Calculated properties

When trigonal CdZn₂S₃ (cadmium zinc sulfide) in P3m1 is calculated with LDA, the elastic stiffness constant C33 is 141.9 GPa, the elastic stiffness constant C44 is 24.34 GPa, the Poisson's ratio (Voigt–Reuss–Hill average) is 0.335, the longitudinal acoustic velocity (polycrystalline average) is 4.998 km s⁻¹, the isotropic aggregate V_S is 2.490 km s⁻¹ and the Θ_D (elastic) is 304.1 K.
We ran r²SCAN on tetragonal Cd₃F₂Br₄ in I4/mmm and found that its elastic stiffness constant C33 is 104.3 GPa and its elastic stiffness constant C44 is 3.79 GPa.
We ran GGA-PBEsol on InScN2 in P3m1 and found that its elastic stiffness constant C33 is 158.5 GPa and its elastic stiffness constant C44 is 48.48 GPa.
When Ga3PAs2 in I-4m2 is calculated with LDA, the elastic stiffness constant C33 is 124.9 GPa, the elastic stiffness constant C44 is 61.97 GPa, the Poisson's ratio (Voigt–Reuss–Hill average) is 0.241, the empirically estimated Vickers hardness is 7.430 GPa, the longitudinal acoustic velocity (polycrystalline average) is 5.341 km s⁻¹ and the isotropic aggregate V_S is 3.119 km s⁻¹.